At the r²SCAN+U shifted to the HSE06 gap level, Cr$_{3}$Sr$_{5}$O$_{12}$F (No. 173) shows a refractive index extrapolated to infinite wavelength of 1.88, a high-frequency relative permittivity of 3.52, a refractive index at 589 nm of 1.97, an optical birefringence (λ → ∞) of 0.006, a birefringence value (Δn) at λ = 589 nm of 0.000 and a direct absorption edge (α = 1 μm⁻¹) of 2.37 eV.

At the r²SCAN shifted to the HSE06 gap level, Zr$_{3}$Dy$_{4}$O$_{12}$ (No. 2) shows a refractive index extrapolated to infinite wavelength of 1.99, a high-frequency relative permittivity of 3.96, a refractive index at 589 nm of 2.02, an optical birefringence (λ → ∞) of 0.043, a birefringence value (Δn) at λ = 589 nm of 0.046 and an Abbe number of 44.

At the r²SCAN shifted to the HSE06 gap level, InBaLiF$_{6}$ (No. 163) shows a refractive index extrapolated to infinite wavelength of 1.45, a high-frequency relative permittivity of 2.09, a refractive index at 589 nm of 1.45, an optical birefringence (λ → ∞) of 0.002, a birefringence value (Δn) at λ = 589 nm of 0.002 and an Abbe number of 87.

At the r²SCAN shifted to the HSE06 gap level, BeFrF$_{3}$ (No. 62) shows a refractive index extrapolated to infinite wavelength of 1.45, a high-frequency relative permittivity of 2.11, a refractive index at 589 nm of 1.46, an optical birefringence (λ → ∞) of 0.010, a birefringence value (Δn) at λ = 589 nm of 0.011 and an Abbe number of 93.

According to r²SCAN+rVV10 shifted to the HSE06 gap, SbClF3 (Pm) has a refractive index extrapolated to infinite wavelength of 1.69, a high-frequency relative permittivity of 2.84, a refractive index at 589 nm of 1.72, an optical birefringence (λ → ∞) of 0.170, a birefringence value (Δn) at λ = 589 nm of 0.191 and an Abbe number of 30.

At the r²SCAN+rVV10 shifted to the HSE06 gap level, CdPmTlCl$_{6}$ (No. 163) shows a refractive index extrapolated to infinite wavelength of 1.81, a high-frequency relative permittivity of 3.27, a refractive index at 589 nm of 1.85, an optical birefringence (λ → ∞) of 0.014, a birefringence value (Δn) at λ = 589 nm of 0.015 and an Abbe number of 29.

At the r²SCAN shifted to the HSE06 gap level, CuSbP$_{2}$O$_{8}$ (No. 11) shows a refractive index extrapolated to infinite wavelength of 3.16, a high-frequency relative permittivity of 10.0, an optical birefringence (λ → ∞) of 2.321, a birefringence value (Δn) at λ = 589 nm of 1.582, a direct absorption edge (α = 1 μm⁻¹) of 1.06 eV and a calculated absorption threshold measured from the band-gap energy of 0.06 eV.

According to r²SCAN+rVV10 shifted to the HSE06 gap, C$_{16}$H$_{16}$O$_{2}$S (No. 2) has a refractive index extrapolated to infinite wavelength of 1.83, a high-frequency relative permittivity of 3.33, a refractive index at 589 nm of 1.89, an optical birefringence (λ → ∞) of 0.273, a birefringence value (Δn) at λ = 589 nm of 0.326 and an Abbe number of 16.

At the r²SCAN shifted to the HSE06 gap level, Rb$_{3}$NaB$_{2}$O$_{6}$ (No. 164) shows a refractive index extrapolated to infinite wavelength of 1.74, a high-frequency relative permittivity of 3.04, a refractive index at 589 nm of 2.80, an optical birefringence (λ → ∞) of 0.357, a birefringence value (Δn) at λ = 589 nm of 2.119 and a direct absorption edge (α = 1 μm⁻¹) of 2.00 eV.

At the r²SCAN+rVV10 shifted to the HSE06 gap level, TiCs$_{2}$I$_{2}$Cl$_{4}$ (No. 139) shows a refractive index extrapolated to infinite wavelength of 2.04, a high-frequency relative permittivity of 4.15, a refractive index at 589 nm of 2.25, an optical birefringence (λ → ∞) of 0.177, a birefringence value (Δn) at λ = 589 nm of 0.302 and a direct absorption edge (α = 1 μm⁻¹) of 2.46 eV.

At the r²SCAN+U shifted to the HSE06 gap level, WVPbO$_{6}$ (No. 5) shows a refractive index extrapolated to infinite wavelength of 2.28, a high-frequency relative permittivity of 5.20, a refractive index at 589 nm of 2.40, an optical birefringence (λ → ∞) of 0.189, a birefringence value (Δn) at λ = 589 nm of 0.232 and a direct absorption edge (α = 1 μm⁻¹) of 2.58 eV.

According to r²SCAN shifted to the HSE06 gap, NiGa2S4 (C2) has a refractive index extrapolated to infinite wavelength of 2.41, a high-frequency relative permittivity of 5.82, a refractive index at 589 nm of 2.60, an optical birefringence (λ → ∞) of 0.122, a birefringence value (Δn) at λ = 589 nm of 0.170 and a direct absorption edge (α = 1 μm⁻¹) of 2.59 eV.